MgZn3Se4 in I-42m, Li replacing Mg, in the growth that favours it most by r2SCAN with HSE06 band edges (remark: further charges may be stable) -> formation energy for EF in the middle of the band gap 0.02 eV
(1 0 0)-oriented FeB-type MnB surface in Pnma, terminated by Mn over B by r²SCAN -> work function 3.4 eV
BaAg2GeS4 in I-42m, neutral S-site vacancy, S-rich by r²SCAN -> formation energy before geometry optimization 2.88 eV, change in net magnetic moment 0.0 μB
Nb2Pd3Se8 in Pbam, Ce replacing Pd, site 4g at 0.14 0.28 0, in the growth that favours it most by r2SCAN with HSE06 band edges (remark: further charges may be stable) -> formation energy for EF in the middle of the band gap 1.73 eV
InGaZnO4 in P2/m, vacancy–vacancy defect pair (V_O–V_O), an ordered alloy by HSE -> spin magnetic moment in the +2 charge state 0 μB, spin magnetic moment in the 0 charge state 0 μB
rutile TiO2 in P42/mnm, F on O's site next to F on O's site by HSE (remark: sensitive to the host's soft mode) -> spin magnetic moment in the +2 charge state 0 μB, spin magnetic moment in the 0 charge state 2 μB
(0 1 0)-oriented La2SnO2S3 surface in Pnma, terminated by half a layer of SnS over S by r²SCAN -> energy of filled surface states above the top of the valence band 0.44 eV, mean in-plane tensile surface stress 0.7 N/m
chalcopyrite BeSiAs2, P replacing Si by r2SCAN with HSE06 band edges -> PL FWHM (300 K, hole capture, initial charge 0) 0.22 eV
(1 1 0)-oriented cubic perovskite CsYbF3 surface, terminated by half a layer of CsYbF over 2 F by r²SCAN -> tensile surface stress averaged over both faces and all in-plane directions 0.9 N/m
(1 0 0)-oriented L21 ThAu2In surface, terminated by half a layer of Au over ThIn by r²SCAN -> outward relaxation of surface Au atoms relative to the slab center -0.33 Å
Y3AlO6 in Cmc2_1, Y self-interstitial by r2SCAN with HSE06 band edges -> triple donor level (+3/+2) above Ev 4.37 eV, triple donor level (+3/+2) below Ec 1.71 eV, double donor level (+2/+1) above Ev 4.76 eV, double donor level (+2/+1) below Ec 1.31 eV, donor level (+1/0) above Ev 5.12 eV, donor ionization energy (+1/0) 0.95 eV
Mg3ZnO4 in P-43m, N on O's site by HSE -> double donor level (+2/+1) above Ev 0.91 eV, double donor level (+2/+1) below Ec 3.54 eV, donor level (+1/0) above Ev 0.94 eV, donor ionization energy (+1/0) 3.51 eV, acceptor ionization energy (0/-1) 2.82 eV, acceptor level (0/-1) below Ec 1.63 eV
(1 0 0)-oriented BaY4Si5O17 surface in P2_1/m, terminated by 2 O over Y2O7, from the bulk band edges by HSE -> VBM depth below vacuum 7.6 eV
Mg2ZnSe2S in Cmc2_1, Mg-site vacancy by r2SCAN with HSE06 band edges -> E_ZPL (electron capture, initial charge -1) 1.60 eV, Franck-Condon shift dFC for capture of an electron by a center of charge -1 0.48 eV, mean phonon energy ħω for electron capture at q = -1 29 meV, Huang–Rhys factor S (lower bound, electron capture, q = -1) 16.8, classical nonradiative multiphonon (NMP) barrier for electron capture in charge state -1 0.64 eV, peak emission energy Eem for electron capture at charge -1 (if radiative) 1.11 eV
CaPt2O4 in P42/mmc, (210) surface, ending in Ca over 2 O (out of PtO4), CaPt (out of CaPt2), PtO2 (out of PtO4) and Ca by r²SCAN -> work function 2.4 eV
Be2SnGeAs4 in I-4, Sb replacing Sn, in the growth that favours it most by r2SCAN with HSE06 band edges -> charge-state +1 formation energy (EF at the VB maximum) 0.13 eV, charge-state 0 formation energy (EF at the VB maximum) 1.10 eV
DyMoO4Cl in C2/m, Mo antisite on the Dy site, in the growth that favours it most by r2SCAN with HSE06 band edges -> charge-state -3 formation energy (EF at the VB maximum) 13.81 eV
CsCdAsSe3 in P2_1/c, Cd-site vacancy, in the growth that favours it most by r2SCAN+rVV10 with HSE06 band edges -> charge-state +2 formation energy (EF at the VB maximum) -0.02 eV, charge-state +1 formation energy (EF at the VB maximum) 0.91 eV, charge-state 0 formation energy (EF at the VB maximum) 0.91 eV, charge-state -1 formation energy (EF at the VB maximum) 2.57 eV, charge-state -2 formation energy (EF at the VB maximum) 3.60 eV
(0001)-oriented SnS2 surface in P6_3/mmc, terminated by S over Sn, from the bulk band edges by HSE -> VBM depth below vacuum 7.4 eV [experiment: SnS2 (P-3m1): ionisation energy = 6.54 eV]
(11-20)-oriented Sr4Zn3F14 surface in P-62m, terminated by 2 F over 2 F and Sr4F2, from the bulk band edges by r²SCAN -> EA 1.9 eV
(0 0 1)-oriented CaAg2 surface in Imma, terminated by 2 Ag over Ca by r²SCAN -> specific surface energy 0.9 J/m²
AgCu3O2 in R-3m, N replacing O, in the growth that favours it most by r2SCAN with HSE06 band edges (remark: further charges may be stable) -> charge-state -1 formation energy (EF at the VB maximum) 3.36 eV
PtTeSe4 in C2/m, Co on Te's site, in the growth that favours it most by r2SCAN+rVV10 with HSE06 band edges -> charge-state 0 formation energy (EF at the VB maximum) 0.17 eV, charge-state -1 formation energy (EF at the VB maximum) 0.17 eV
(1 1 0)-oriented SrPdSi surface in P2_13, terminated by Sr over SrPdSi by r²SCAN -> specific surface energy 1.1 J/m²
chalcopyrite CuGaSe2 in I-42d, (110) surface, ending in CuGaSe2 over CuGaSe2 by r²SCAN -> outward relaxation of surface Cu atoms relative to the slab center -0.55 Å, outward relaxation of surface Ga atoms relative to the slab center -0.58 Å
alpha-quartz SiO2 in P3221, Zr on Si's site next to a vacancy of O by r²SCAN (remark: Zr_Si–v_O(+2) may not be converged) -> metastable double donor level (+2/+1) above Ev 2.98 eV
MgZnSe2 in I-42d, H interstitial, in the growth that favours it most by r2SCAN+rVV10 with HSE06 band edges -> charge-state +1 formation energy (EF at the VB maximum) 0.45 eV, charge-state -1 formation energy (EF at the VB maximum) 3.93 eV
Ag2Ga2TeS3 in C2, Ga antisite on the Ag site, in the growth that favours it most by r2SCAN with HSE06 band edges (remark: further charges may be stable) -> formation energy for EF in the middle of the band gap 1.05 eV
monoclinic HfO2 in P21/c, S on O's site next to Ta on Hf's site by HSE (remark: the host may rearrange around S_O–Ta_Hf(+7); S_O–Ta_Hf(+7) may not be converged; S_O–Ta_Hf(+5) may not be converged; the host may rearrange around S_O–Ta_Hf(+5); a level of S_O–Ta_Hf may be missing) -> transition level (+7/+5) above Ev 0.81 eV, transition level (+7/+5) below Ec 4.88 eV
Ba5Ta4O15 in P-3m1, self-trapped hole by r²SCAN -> self-trapping energy 0.68 eV, level position above the VBM 2.08 eV, structural distortion energy ΔE_dist 1.40 eV
Y3CuSnS7 in P63, (11-20) surface, ending in Y over Y and 2 S by r²SCAN -> specific surface energy 0.8 J/m²
MgCdZn2Te4 in I-42m, F on Te's site, in the growth that favours it most by r2SCAN+rVV10 with HSE06 band edges -> charge-state +1 formation energy (EF at the VB maximum) 1.09 eV, charge-state -1 formation energy (EF at the VB maximum) 3.94 eV, charge-state -2 formation energy (EF at the VB maximum) 6.59 eV, charge-state -3 formation energy (EF at the VB maximum) 8.94 eV